First-principles data

| crystal | system | method | remark | result |
|---|---|---|---|---|
| the reaction SiH2OC(CF3)(CHC(CF3)(O))* → SiHOC(CF3)(CHC(CF3)(O))* + H* on Ru(0001) | - | harmonic transition-state theory on r²SCAN+rVV10//rev-vdW-DF2 | the same calculation in rev-vdW-DF2 missed its lab check on barriers | 300 °C reverse rate constant per site at unit coverages, log10(k/s⁻¹) 12.4 |
| aqueous-phase Si–N bond scission by F⁻/NH₄⁺ in the SiN_x model cluster Si(OH)₃-NHSiH₃ | associative reaction path, 1 M etchant as a preformed complex, 3 added explicit waters | PBE0-D3(BJ)/SMD//B3LYP-D4 | this method missed its lab check | G_rel of the reactant complex (RC) at 25 °C, with the infinitely separated reactants set to zero 3.7 kJ/mol; ΔG of TS1 for Si-F bond formation at 25 °C with respect to the separate reactants 43.0 kJ/mol; Gibbs energy change from the separated reactants to the first intermediate (adduct) at 25 °C 27.6 kJ/mol; Gibbs energy ΔG of transition state 2 (transfer of hydrogen) relative to the infinitely separated reactants at 25 °C 36.6 kJ/mol; relative Gibbs energy of the adduct INT2 (25 °C, separated reactants as zero) 20.0 kJ/mol; Gibbs energy ΔG of the post-reactive complex relative to the reactants at infinite separation (25 °C) -9.6 kJ/mol |
| P on Se's site in free-standing monolayer 1T-HfSe2 | - | rev-vdW-DF2 | depends on the cell's size; a lower bound, as the guest's own compounds aren't counted; not checked against measurements | E_form (neutral), Hf-rich, P from black P -0.15 eV; E_form (neutral), Se-rich, P from black P 1.76 eV |
| unpassivated a-HfO₂ slab without adsorbates | reaction HfCl4 → HfCl3* + Cl*, 1.19 nm² surface unit cell | ωB97M-V//r²SCAN+rVV10 | not checked against measurements; one patch of a glass that a learned potential made; other bonds change too | final-state energy with products adsorbed, relative to reactants at infinite separation -4.16 eV |